Ga₄C₃ in R3̄m, rhombohedral (+1.6% biaxial strain in the (0001) plane) was studied in PET-OMat-S (machine-learned potential), where its strain energy equals 6.780 meV/atom and its mean in-plane stress σ∥ (positive = tensile) equals 5.147 GPa.
HfZrS2Te2 in P-3m1 (+1.5% biaxial strain in the (0001) plane) was studied in DFT-LDA (remark: doubtful), where its strain energy equals 2.934 meV/atom.
Within PET-OMat-S (machine-learned potential), Nb₂CrMn in Fm3̄m, cubic (+2% uniaxial strain along [001], other dimensions held) is found to have a strain energy of 5.950 meV/atom and a uniaxial tensile stress (negative in compression) of 6.340 GPa.
Within r²SCAN+rVV10, PtSnSeS₂ in C2/m, monoclinic (-2.25% biaxial strain in the (010) plane, other dimensions held) is found to have a strain energy of 4.282 meV/atom and a mean in-plane stress σ∥ (positive = tensile) of -1.357 GPa.